r²SCAN+rVV10 shifted to the HSE06 gap gives C14H18N2O3S (space group P-1) a direct optical absorption onset E_onset at 1 μm⁻¹ of 3.65 eV, a theoretical E_onset − Eg of 0.06 eV, a direct optical absorption onset E_onset at 10 μm⁻¹ of 3.95 eV, a direct absorption coefficient at 589 nm of 0.00 per μm and a photovoltaic efficiency limit of a 0.5 μm film from direct optical transitions of 0.7 %.
r²SCAN+rVV10 gives CoCs3O2 (space group Pnma) a magnetic moment per atom of 0.00 μ_B/atom.
r²SCAN+rVV10 predicts that CuHg2AlSe4 (space group I-4) has a C16 of -0.4 GPa.
r2SCAN predicts that Zn3Cu3Ni5 (space group P1) has an ε2^inter(3 eV) of 11 and an ε2^inter(5 eV) of 8.4.